Compound & Space group & Case & Functional & Remark & ΔE$_{sub}$ [eV] \\
\hline
Zr$_2$V$_3$Cr & R$\bar{3}$m, no. 166 & Ta$_{V}$, 1-in-12 replacement & r²SCAN+SOC & - & 0.1 \\
Ti6FeIn2 & P-62m & Hf substituting for Ti (13-fold site), 1 in 18 & GGA-PBEsol & - & 0.0 \\
Y$_2$MnSe$_4$ & I4$_1$/amd, no. 141 & In$_{Mn}$, 1-in-4 replacement & GGA-PBEsol & - & -0.2 \\
β-zinc oxalate & - & Hg$_{Zn}$, 1-in-6 replacement & HSE06+D3(BJ) & doubtful: it includes the strain energy of another functional's geometry & 2.9 \\
WSTe & - & Mo$_{W}$ (6-fold site) in a sheet, 1-in-12 replacement & GGA-PBEsol & - & -0.4 \\
InAlP$_2$ & Pm, no. 6 & C$_{P}$ (site 1 of 6), 1-in-12 replacement & r²SCAN+D3(BJ)+SOC & - & 3.2 \\
W$_2$B (ditungsten boride) & I4/mcm, no. 140 & Ge$_{W}$, 1-in-16 replacement & vdW-DF-cx & doubtful: it includes the strain energy of another functional's geometry & 2.0 \\
Sr$_2$ZnAsBi & P$\bar{1}$, no. 2 & Ca$_{Sr}$ (3-fold site), 1-in-12 replacement & HSE & - & 0.2 \\
Hf$_5$Te$_4$ & I4/m, no. 87 & In$_{Hf}$ (13-fold site), 1-in-15 replacement & HSE & - & 1.8 \\
Li2CoSnS4 & Pc & Sb substituting for Co, 1 in 4 & GGA-PBEsol & - & 0.7 \\
Hf$_4$GaGeC$_2$ & P$\bar{6}$m2, no. 187 & Cl$_{C}$, 1-in-8 replacement & r²SCAN & - & 2.6 \\
IrRhCuSi & F$\bar{4}$3m, no. 216 & Pd$_{Cu}$, 1-in-8 replacement & GGA-PBEsol & - & 1.1 \\